Calculated properties

Cu–Ag pair (neutral atoms, isolated), CM-frame energies, classical scattering off the repulsive wall of the lowest electronic state found by scalar-relativistic ωB97M-V (remark: not checked against measurements) -> momentum-transfer cross section (at 100 eV) 4.27 Å², momentum-transfer cross section (at 300 eV) 2.67 Å², momentum-transfer cross section (at 1000 eV) 1.45 Å², momentum-transfer cross section (at 3000 eV) 0.788 Å²